Simulation summary

B2 cobalt aluminide (Pm-3m) (ε_biax = +2% in the (111) plane) was studied in r2SCAN, where its average volume per atom equals 11.6 A^3/atom.

AuPdZr4 (P4/mmm) was studied in PBEsol, where its C33 equals 153.8 GPa, its C44 equals 72.41 GPa, its polycrystalline Poisson's ratio ν (Hill average) equals 0.334, its isotropic aggregate V_P equals 4.644 km/s, its v_t (polycrystal) equals 2.317 km/s and its Θ_D (elastic) equals 285.3 K.

Within r2SCAN, Rh2Ir (I4/mmm) is found to have an electron-phonon resistivity at 300 K of 5.6 uOhm cm.

Within EV93, HgBr3 (C2) is found to have a computed E_g (direct) of 2.434 eV.

Within PBEsol, Pd3Ni2CoFe6 (C2/m) is found to have an average volume per atom of 12.1 A^3/atom.

Within Tersoff (force field), ordered Ge0.375Si0.625 (P-4m2) ((110) biaxial strain, ε_∥ = +3.6%, ε_⊥ = 0) is found to have an E_strain of 32.00 meV atom⁻¹ and an average in-plane normal stress (+ tensile, − compressive) of 6.296 GPa.

Within HSE06, CdCuKS2 (Cmme) is found to have a computed E_g of 2.95 eV.

Within vdW-DF-cx, CsCl-type strontia is found to have a total energy with respect to the NaCl-type structure of 363.2 meV atom⁻¹.

Within r2SCAN, In6Ir (P4/mmm) (ε_biax = -1.5% in the (110) plane) is found to have an average volume per atom of 23.9 A^3/atom.

Within PET-OMat-S (machine-learned potential), ordered Hf0.5Ti0.5VGe (I4mm) is found to have an average volume per atom of 16.0 A^3/atom.

Within LDA, ordered In0.5Ga0.5P0.25As0.75 (P3m1) (uniaxial strain ε = +3.6% along [0001]) is found to have a minimum optical phonon frequency ω_min at the Γ point (imaginary modes negative) of 39.75 cm-1.

ordered Sr0.5Ca0.5YAu2Zn2 (C2/m) (ε_biax = -2.4% in the (001) plane) was studied in MACE-MPA-0 (machine-learned potential), where its minimum optical phonon frequency ω_min at the Γ point (imaginary modes negative) equals 42.84 cm-1.

half-Heusler SnIrNb was studied in LDA, where its computed E_g (direct) equals 1.032 eV.

ordered Mg0.2Zn0.8S0.8Se0.2 (R3m) ((0001) biaxial strain, ε_∥ = +3%, ε_⊥ = 0) was studied in PBEsol, where its minimum optical phonon frequency ω_min at the Γ point (imaginary modes negative) equals 42.89 cm-1, its direction-averaged optical dielectric constant equals 5.939, its orientationally averaged refractive index in the long-wavelength limit equals 2.437 and its birefringence Δn (n_e − n_o) equals -0.056.

Within HSE06, CdPb4STe4 (R-3m) (ε_biax = +0.8% in the (0001) plane) is found to have a strain along the (0001) plane normal of -0.841 %.

ordered Cu2FeSi0.5Ge0.5S4 (Pm) was studied in HSE06, where its average volume per atom equals 18.7 A^3/atom.

Within HSE06, PdSc2Mg2 (I4/mmm) (remark: without LO-TO splitting) is found to have a maximum zone-center phonon frequency (no LO-TO splitting) of 266 cm-1.

Within GFN1-xTB (tight binding), Ir7V (Fm-3m) (remark: without LO-TO splitting) is found to have a maximum zone-center phonon frequency (no LO-TO splitting) of 156 cm-1.

Sc2Rb2F4Br3Cl (I4mm) (ε_biax = -1.5% in the (001) plane) was studied in AM05, where its computed E_g equals 3.49 eV.

Within LDA, Au3PtSr2 (R-3m) is found to have a DOS within ~0.2 eV of E_F of 0.503 states/eV per atom.

Mg6Ca2SrSb6 (P-31m) was studied in PBEsol, where its orientationally averaged effective hole mass (harmonic average) equals 0.212 m₀, its Voigt–Reuss–Hill shear modulus equals 27.16 GPa, its Young's modulus (Voigt–Reuss–Hill average) equals 67.05 GPa, its max. Γ phonon freq. (computed cell) equals 253.3 cm-1, its mixing energy relative to CaMg2Sb2 and SrMg2Sb2 in the P-3m1 structure equals 3.598 meV atom⁻¹ and its polycrystalline Poisson's ratio ν (Hill average) equals 0.234.

Within PBEsol, ordered Ga0.75Al0.25N (Amm2) (uniaxial strain ε = +1.5% along [001]) is found to have an E_strain of 1.314 meV atom⁻¹ and a uniaxial stress (tension positive) of 2.622 GPa.

Cu5Co (P2/m) was studied in LDA, where its DOS within ~0.4 eV of E_F equals 0.843 states/eV per atom, its degree of spin polarisation around E_F equals -58.09 % and its largest single-site spin moment (m_max) equals 1.169 μB.

Within PBEsol, MnTi4 (I4/m) is found to have a K_0 of 134 GPa.